First-principles data

Q: What does DFT-PBEsol give for the point defect In_{Ga} in Au2GaMg (P63/mmc) (1 in every 8 substituted)?
A: The substitution energy E_sub is 0.27 eV.